Compound  Case  Theory  Remark  Initial-state Hf 4f binding-energy shift caused by the defect (mean over 2 atoms 2.0 Å from the defect's centre) [eV]  Initial-state Hf 4f binding-energy shift caused by the defect (one atom 2.1 Å from the defect's centre) [eV]  Initial-state O 1s binding-energy shift caused by the defect (one atom 2.6 Å from the defect's centre) [eV]  Initial-state O 1s binding-energy shift caused by the defect (mean over 3 atoms 2.9 Å from the defect's centre) [eV]  Initial-state O 1s binding-energy shift caused by the defect (one atom 3.1 Å from the defect's centre, the lower in value of 2 sorts there) [eV]  Initial-state O 1s binding-energy shift caused by the defect (one atom 3.1 Å from the defect's centre, the higher in value of 2 sorts there) [eV]
amorphous HfO2 on an amorphous InGa3Zn2O8 substrate  O vacancy with added N (charge -1; 1.0 Å into the amorphous HfO2 from the interface; nearest its centre are N at 0.0 Å, Hf at 2.0 Å and Hf at 2.0 Å) in a stack  PBEsol on HSE06 geometries  atoms' shifts narrowly missed their lab check; one small model of the interface  -0.59  -0.60  -0.26  -0.29  -0.25  -0.17